DFT results

Compound  Symmetry  Case  Functional  Result  experiment
orthorhombic ZrTiSi4 (zirconium titanium silicide)  Amm2, No. 38  -  GGA-PBE  density of states within about 0.2 eV of the Fermi level 0.230 states/eV per atom  -
trigonal InGa2P3 (indium gallium phosphide)  P3m1, No. 156  -  GGA-PBEsol  volume 22 Å³ per atom  -
orthorhombic Ga4AlAs5 (gallium aluminum arsenide)  Imm2, No. 44  -1.5% strain applied along the [100] axis  HSE06@PBE  calculated smallest direct gap 1.436 eV  Al0.2Ga0.8As (alloy, F-43m): band gap = 1.76 eV (film, low temperature, -400 mV bias, photocurrent onset)
8H-silicon carbide  P63mc, No. 186  +1.5% strain applied along the [11-20] axis  GGA-PBE  hole mass (harmonic mean over directions) 0.559 m_e; energy relative to the unstrained cell 3.273 meV/atom; uniaxial stress, positive in tension 6.573 GPa  unstrained SiC (4H, P63mc): hole mass = 1 m_e (density-of-states)